Simulation summary

| Formula | Space group | Theory | Formation energy per atom [eV/atom] |
|---|---|---|---|
| Rb$_{2}$Li$_{2}$ZrS$_{4}$ | No. 12 | DFT-r2SCAN | -1.65 |
| Ta$_{4}$InC$_{3}$ | No. 194 | DFT-r2SCAN | -0.61 |
| Cs$_{2}$Th$_{2}$S$_{5}$ | No. 64 | r2SCAN+rVV10 | -2.09 |
| Ni$_{2}$CuGa | No. 225 | DFT-r2SCAN | -0.24 |
| Li$_{4}$MnSbO$_{6}$ | No. 5 | r2SCAN+U | -2.12 |
| LaMgSi | No. 12 | DFT-r2SCAN | -0.54 |
| DyCoGa | No. 62 | DFT-r2SCAN | -0.48 |
| Nb6PtSb | Pm-3 | DFT-r2SCAN | -0.33 |
| Zr$_{3}$Cu$_{2}$Al$_{7}$ | No. 166 | DFT-r2SCAN | -0.49 |
| Nb2VIr | Ama2 | DFT-r2SCAN | -0.46 |
| Mg$_{4}$WRh$_{5}$ | No. 123 | DFT-r2SCAN | -0.39 |
| Ta$_{2}$V$_{3}$B$_{6}$ | No. 65 | DFT-r2SCAN | -0.83 |
| Ce$_{5}$Ta$_{2}$O$_{12}$ | No. 12 | r2SCAN+U | -3.65 |
| KNaS2 | P-62m | r2SCAN+rVV10 | -1.04 |
| ZrPt$_{9}$Sn$_{2}$ | No. 123 | DFT-r2SCAN | -0.64 |
| CsPbCrCl$_{6}$ | No. 149 | r2SCAN+U+rVV10 | -1.57 |
| CsNiPuS$_{3}$ | No. 63 | r2SCAN+rVV10 | -1.50 |
| YBi$_{2}$RuO$_{8}$ | No. 65 | DFT-r2SCAN | -1.61 |
| AgAu$_{2}$GeSe$_{4}$ | No. 23 | r2SCAN+rVV10 | -0.08 |
| LaAcS$_{3}$ | No. 62 | r2SCAN+rVV10 | -2.55 |
| Zr$_{10}$Ga$_{3}$Sb$_{3}$ | No. 189 | DFT-r2SCAN | -0.73 |
| Ca2Pd4GaSb3 | P-4m2 | DFT-r2SCAN | -0.77 |
| Ba$_{2}$Pd$_{3}$CuGe$_{4}$ | No. 115 | DFT-r2SCAN | -0.57 |
| C4H12N6O3 | P-1 | r2SCAN+rVV10 | -0.29 |